Computed values

Calculations on MnCoTiSi2 [I-4m2, No. 119] with DFT-r2SCAN (remark: doubtful) yield a bulk modulus of 141 GPa.
Calculations on rock-salt lead telluride with r2SCAN+rVV10 yield a bulk modulus of 45 GPa. In experiments on PbTe (Fm-3m), the bulk modulus is 41.1 GPa (NaCl type, single crystal, 298 K, ultrasonic).
Calculations on WHfS4 [P-6m2, No. 187] with rev-vdW-DF2 yield a bulk modulus of 51 GPa.
Calculations on C20H28F2O4 [P21/c] with r2SCAN+D3(BJ) yield a bulk modulus of 11 GPa.
With PET-OMat-S (machine-learned potential), we obtain for LaNiRuGe2 [P4/nmm, No. 129] a bulk modulus of 115 GPa.
With DFT-r2SCAN, we obtain for B5P2AsSb2 [Imm2, No. 44] a bulk modulus of 133 GPa.
With MACE-MPA-0 (machine-learned potential), we obtain for K2OsO2F4 [C2/m, No. 12] a bulk modulus of 17 GPa.
With r2SCAN+D3(BJ), we obtain for LaHBrI [P-3m1] (on the lattice of YHBrI) a bulk modulus of 46 GPa.
With rigid-ion Morse (force field), we obtain for Mg3MnO4 [Pmmm, No. 47] a bulk modulus of 156 GPa.
Calculations on RuCo2NiAl2 [P3m1, No. 156] with DFT-r2SCAN (remark: doubtful) yield a bulk modulus of 196 GPa.
Calculations on Li3BrI2 [Imm2, No. 44] with PET-OMat-S (machine-learned potential) yield a bulk modulus of 16 GPa.
Calculations on H5NCl2 [Imm2, No. 44] with PET-OMat-S+D3(BJ) (machine-learned potential) yield a bulk modulus of 15 GPa.